First-principles data

DFT-LDA gives Mg2AgGaTe4 (I-42m) (+3% uniaxial strain along [001]) a volume of 30.9 Å3/atom. PET-MAD-S 1.6 (machine-learned potential) predicts that Al3As2Sb (Pmn21) (remark: without LO-TO splitting) has a highest optical phonon frequency at Γ of 370 cm⁻¹. DFT (PBEsol) gives NbMo (Cmm2) (remark: without LO-TO splitting) a highest optical phonon frequency at Γ of 254 cm⁻¹. HSE06 hybrid DFT gives Sc2GaN3 (Pmmn) (on the lattice of Sc2AlN3) a calculated smallest direct gap of 1.814 eV.